GaN(10-10), with one NH2 on each top Ga and one H on each top N, band of the symmetric N-H stretch of weakly hydrogen-bonded NH2 bonded to Ga and Hf (one mode per cell) at the reacting site after the step N-H* + HfCl4 → N-HfCl3* + HCl, 1.0 nm² cell; DFT (PBEsol) (remark: not checked against measurements; the product may have lower forms); infrared intensity per cell for polarization perpendicular to the surface: 1.2 km/mol
reaction Ru(CH2CHCHCH2)(PhEt)* → Ru(PhEt)* + CH2CHCHCH2* on Ru(10-11), PhEt: ethylbenzene; rev-vdW-DF2 (remark: this method missed its lab check; an adsorbate's ring lies on the surface, and has nearly left its metal); activation energy from the adsorbed reactant: 0.12 eV
CH3CH(CH3)NCHCH3* on Co/Si-terminated CoSi2(110); r2SCAN+rVV10//rev-vdW-DF2 (remark: the same calculation in rev-vdW-DF2 missed its lab check); binding energy to the surface (negative if bound): -1.88 eV; ΔE_form with CH4, NH3 and H2 gases as the energy reference: 3.24 eV
the reaction CH2OH* → HCHO* + H* on Rh(100); RPBE//rev-vdW-DF2; activation energy from the adsorbed reactant: 0.66 eV
(101)-oriented α-cristobalite SiO2 with a single-silanol surface concentration of 4.9 × 10¹⁴ cm⁻², C atom (in C4H10GaO3; bonded to 2 H, C and Ga; one of 2 alike) of the adsorbed product of the step O-GaEt2* + O3 → O-GaEt(CH2CH2-OOOH)* (earlier: GaEt3 binds at O-H and loses Et as C2H6), coverage 0.61 × 10¹⁴ cm⁻²; HSE06 ΔSCF on r2SCAN+rVV10 geometries (remark: its lab check passed, but had no case like this; the product may have lower forms); binding energy Eb of the carbon 1s level with respect to the vacuum level of the surface without adsorbates (calibrated to one measured line): 289.44 eV
monoclinic HfO2 (space group P21/c, no. 14), Si_Hf–H_i center, overall spin moment 0 μB when the defect charge is +1, 1 μB when it is 0; r2SCAN meta-GGA (remark: one charge is never the lowest (negative U); one vibration describes it poorly; the host also self-traps holes; such barriers missed their lab check, and real ones can be far lower); hole capture barrier Eb (classical, CCD, initial charge state q = 0): 0.33 eV
Ti5Si3 (space group P63/mcm), He migration by the interstitial mechanism, in the fastest direction, along [001], under 1 bar of He, as if the solution stayed dilute and no compound formed; r2SCAN + harmonic transition-state theory (remark: not checked against measurements); log₁₀ of the permeability Φ (atoms m⁻¹ s⁻¹) at 100 °C: -18.6; log₁₀ of the permeability Φ (atoms m⁻¹ s⁻¹) at 400 °C: -2.6; log₁₀ of the permeability Φ (atoms m⁻¹ s⁻¹) at 800 °C: 4.8
wet-etch step in which H3PO4 in water breaks the W-O bond of the WO3 cluster model WO2(OH)-OWO2OH, without additional explicit water molecules, etchant 1 mol L⁻¹, route in which the metal binds the incoming group first; r2SCAN-D4/SMD//B3LYP-D4 (remark: this method missed its lab check; the change with temperature is unreliable; rough, as its top isn't a saddle; the metal has fewer neighbors than in many solids, so may react far more easily than its film; the metal may hold too few waters; ωB97M-V's barriers on metals are below measured ones; forms with a further bridge, which can be much lower, were left out); per-bond log10 TST rate (rate in s⁻¹) for 1 M etchant at T = 80 °C: 8.4; per-bond log10 TST rate (rate in s⁻¹) for 1 M etchant at T = 160 °C: 9.0
In-Zn-O in the amorphous phase (In:Zn at. ratio 1:2), Zn atom (neighbours O at 1.92, 1.95 and 1.99 Å; H at 1.63 Å; nearest metal Zn at 2.80 Å; 1.63 Å from the defect) at an O vacancy holding one H (charge -1; as H on metal; the missing O was bonded to 4 Zn; nearest metals Zn at 1.8 Å, Zn at 1.8 Å, Zn at 2.0 Å, Zn at 2.1 Å and Zn at 2.9 Å); r2SCAN meta-GGA (remark: such values missed their lab check; a learned potential made the glass; it may ionize in a larger cell; metals trap two of the electrons, and in HSE06 such forms are almost never as stable as charge +1; the sign means little, as η is near 1); C_Q (e²qQ/h) of ⁶⁷Zn: -10.6 MHz; EFG asymmetry parameter η: 0.89
180° DW on (100) in o-Hf0.5Zr0.5O2 (Pca21), with the tetragonal pattern kept and the polar layers shifted by half a cell, cations ordered in planes that alternate along c, at -1% biaxial strain across the polar axis; HSE06 on r2SCAN+rVV10 geometries (remark: not checked against measurements); barrier to translate the whole wall by one step with each O remaining in its original cation tetrahedron: 4.3 mJ/m²
near-interfacial H_i defect in the a-HfO2/single-layer WSe2 heterostructure, 0.4 Å from interface 2 on the monolayer WSe2 side, q = +1: bonded to 1 O, q = -1: bonded to 1 Hf; HSE06+D3(BJ) (remark: one site in one model; its depth differs with its charge); net spin magnetic moment in charge state +1: 0.00 Bohr magnetons; nearest-neighbor distance of the H atom, to O, charge state +1: 1.005 Å; IAO charge of the H atom, charge state +1: 0.38 e
OsAl intermetallic (space group Pm-3m, no. 221), point defect Ir_Os; optB86b-vdW on r2SCAN geometries (remark: not checked against measurements); solution energy of Ir relative to bulk Ir and bulk Os: -1.24 eV